formula & symmetry & case & theory & remark & result \\
\hline
gaseous WCl3(OH) & - & name: trichloro(hydroxo)tungsten & ωB97M-V//ωB97X-D3(BJ) & - & energy change on structural relaxation of the cation after vertical ionization -0.48 eV; ΔE_relax (anion, neutral geometry → anion geometry) -1.03 eV \\
polar orthorhombic (Pca21) Hf0.5Zr0.5O2 with Ce on 3.12% of the cation sites & - & zero stress, one Zr16Hf15CeO64 SQS supercell, best unconstrained minimum-energy path found for switching 32 f.u. & r²SCAN+rVV10 & - & average volume per cation in the transition-state structure 33.78 Å³; calculated band gap (at the transition state) 2.6 eV \\
cyclic C(CCH)CCHCHCHCH adsorbed on the Mo(110) surface & - & - & rev-vdW-DF2 & - & d(C_ads–Mo_surf), shortest 2.12 Å; longest C-C bond length in the adsorbate 1.49 Å \\
BaIr2Si2 & P21/c & r2SCAN structure, axes b < c < a & LAK + Boltzmann transport with a constant mean free path & the same calculation in r2SCAN missed its lab check; so anisotropic that a polycrystal's value can lie far from the mean & direction-averaged ordinary low-field Hall coefficient RH at 295 K (negative for electrons) 3.47 ×10⁻¹⁰ m³/C \\